Computed values

With r2SCAN meta-GGA, we obtain for BaAuInO4 in C2/m a mass per unit volume of 6.36 g cm⁻³ and an energy of cohesion of 4.36 eV atom⁻¹.
Calculations on MgRu in P41 with r2SCAN meta-GGA yield a mass per unit volume of 6.55 g cm⁻³, an energy above the convex hull of competing phases of 41 meV atom⁻¹, an energy of cohesion of 4.08 eV atom⁻¹ and a DOS(EF) of 0.53 per eV per atom.
With r2SCAN meta-GGA, we obtain for SrMo2O6 in #2 (non-spin-polarized) a mass per unit volume of 5.11 g cm⁻³, an energy of cohesion of 5.84 eV atom⁻¹ and a DOS(EF) of 0.065 per eV per atom.
Calculations on Y2Mn2Te5 in #8 with r2SCAN+rVV10 yield a mass per unit volume of 5.18 g cm⁻³, an energy above the convex hull of competing phases of 22 meV atom⁻¹ and an energy of cohesion of 4.29 eV atom⁻¹.
With r2SCAN+rVV10, we obtain for Cr4Sb2P3 in #12 a mass per unit volume of 5.69 g cm⁻³, an energy above the convex hull of competing phases of 126 meV atom⁻¹, an energy of cohesion of 3.77 eV atom⁻¹ and a DOS(EF) of 0.55 per eV per atom.
Calculations on GeS4 in #141 with r2SCAN+rVV10 yield a mass per unit volume of 2.50 g cm⁻³, an energy above the convex hull of competing phases of 177 meV atom⁻¹ and an energy of cohesion of 3.34 eV atom⁻¹.
With r2SCAN meta-GGA, we obtain for Zr3Nb2Sn2Si in #63 a mass per unit volume of 7.40 g cm⁻³, an energy of cohesion of 5.56 eV atom⁻¹ and a DOS(EF) of 0.741 per eV per atom.
Calculations on Mg2Ti(CN2)N2 in #13 with r2SCAN+rVV10 yield a mass per unit volume of 3.42 g cm⁻³, an energy above the convex hull of competing phases of 29 meV atom⁻¹ and an energy of cohesion of 5.61 eV atom⁻¹.
Calculations on RbMn2AsTe in #107 with r2SCAN+rVV10 yield a mass per unit volume of 4.88 g cm⁻³, an energy above the convex hull of competing phases of -13 meV atom⁻¹ and an energy of cohesion of 3.43 eV atom⁻¹.
Calculations on Mn2Au2O5 in P2/m with r2SCAN+U yield a mass per unit volume of 8.97 g cm⁻³, an energy above the convex hull of competing phases of 37 meV atom⁻¹ and a DOS(EF) of 0.21 per eV per atom.
With r2SCAN+rVV10, we obtain for CoInP in P21/m (no spin) a mass per unit volume of 7.04 g cm⁻³, an energy of cohesion of 4.01 eV atom⁻¹ and a DOS(EF) of 0.331 per eV per atom.
Calculations on Ba4LaTi5H6O9 in R3m with r2SCAN meta-GGA yield a mass per unit volume of 5.42 g cm⁻³, an energy above the convex hull of competing phases of 50 meV atom⁻¹, an energy of cohesion of 5.27 eV atom⁻¹ and a DOS(EF) of 0.15 per eV per atom.
With r2SCAN+rVV10, we obtain for TiVCl4 in #13 a mass per unit volume of 3.10 g cm⁻³, an energy above the convex hull of competing phases of 3 meV atom⁻¹ and an energy of cohesion of 4.31 eV atom⁻¹.
With r2SCAN+U, we obtain for MgMoO3 in Cc a mass per unit volume of 5.12 g cm⁻³ and an energy above the convex hull of competing phases of 59 meV atom⁻¹.
Calculations on Cs4Ag2TiWS8 in #5 with HSE06 hybrid DFT yield a mass per unit volume of 3.87 g cm⁻³.
With r2SCAN meta-GGA, we obtain for Fe2VGa in #225 a mass per unit volume of 7.93 g cm⁻³, an energy of cohesion of 4.37 eV atom⁻¹ and a DOS(EF) of 0.348 per eV per atom.